Simulation summary

compound	symmetry	system	theory	remark	result
AsHO5Zn2	P-1	T = 300 K	DFT-r2SCAN	-	frequency below which heat is carried (50%) 47 cm-1; frequency below which heat is carried (90%) 139 cm-1
BaGeO9Si3	P-6c2	-	DFT-r2SCAN	-	highest mode slope 7.3 cm-1/GPa; highest mode Gruneisen parameter 0.86; least Gruneisen parameter of modes from 50 cm-1 -2.5; bulk modulus 135 GPa
Ba3CaGe2O6	P-3m1	holes	HSE06+SOC	-	Seebeck coefficient at 900 K (doping 1e+18 per cm³) 650 μV/K; Seebeck coefficient at 900 K (doping 1e+19 per cm³) 452 μV/K; Seebeck coefficient at 900 K (doping 1e+20 per cm³) 259 μV/K; Seebeck coefficient at 900 K (doping 1e+21 per cm³) 100 μV/K
breathing pyrochlore Cr4CuGaS8	-	T = 300 K	DFT-r2SCAN	-	frequency below which heat is carried in 100 nm grains (50%) 77 cm-1; frequency below which heat is carried in 100 nm grains (90%) 171 cm-1
ordered GeTe0.2Se0.8	C2/m	positive charge carriers (holes)	HSE06+SOC	-	Seebeck coefficient at 900 K (doping 1e+18 per cm³) 137 μV/K; Seebeck coefficient at 900 K (doping 1e+19 per cm³) 237 μV/K; Seebeck coefficient at 900 K (doping 1e+20 per cm³) 161 μV/K
O4TaV	P2/c	T = 600 K	r²SCAN+U	-	lattice thermal conductivity (a) 5.7 W/(m K); lattice thermal conductivity (b) 4.4 W/(m K); lattice thermal conductivity (c) 7.1 W/(m K)
AgInSnSe4	Imma	at 300 K	r²SCAN+rVV10	-	cubic forces at classical thermal displacements percent of harmonic 21; four phonon percent of heat carrying phonons scattering 12; tunnelling percent of conductivity 12
O7Ti2Zn3	Cmc21	-	DFT-r2SCAN	-	strongest infrared line 206 cm-1; strongest infrared line's intensity 2281 km/mol; total infrared intensity 17267 km/mol; highest polar longitudinal frequency 746 cm-1
ilmenite-type CdGeO3	-	-	DFT-r2SCAN	-	electronic permittivity 4.20; ionic permittivity 8.31; refractive index 2.05; birefringence 0.009; reflectance below the gap 0.118; electronic polarisability 6.98 Å³ per formula unit
CsDyS2	P63/mmc	T = 600 K	r²SCAN+rVV10	-	frequency below which heat is carried in 100 nm grains (50%) 57 cm-1; frequency below which heat is carried in 100 nm grains (90%) 112 cm-1
monticellite (CaMgO4Si)	Pnma	-	DFT-r2SCAN	-	mean phonon frequency (Ca) 236 cm-1; mean phonon frequency (Mg) 313 cm-1; mean phonon frequency (Si) 591 cm-1; mean phonon frequency (O) 486 cm-1
K3PS4	Pnma	-	r²SCAN+rVV10	without LO-TO splitting	top optical phonon 569 cm⁻¹